Sr3ZrSn2O9 (Cmmm), +1% biaxial strain in the (010) plane / SCAN / electron band mass: 0.33 m_0
PtSi (Pm-3m) / PBEsol / density of states N(E) averaged over approximately EF ± 0.2 eV: 0.349 states/eV per atom / mean Fermi velocity ⟨vF⟩: 9.268 10⁵ m/s
MoSSe (P-6m2) / PET-OMat-S+D3(BJ) (machine-learned potential) / atomic volume: 18.5 Å3/atom
LaCrO3 (Pnma), collinear AFM, moments changing sign from one (010) plane to the next / PBE / magnetization M: 0.00 μB per atom
GaSe, 2D form, cell parameters taken from GaTe / PBE / electron affinity: 5.27 eV
VSe (Cmcm) / HSE06 / theoretical energy gap: 2.22 eV
NiIn3 (P63/mmc) / r2SCAN (remark: doubtful: it includes the strain energy of another functional's geometry) / formation energy from the elements: 0.07 eV atom⁻¹
Ti2ZrO6 (Immm) / PBE / atomic volume: 10.0 Å3/atom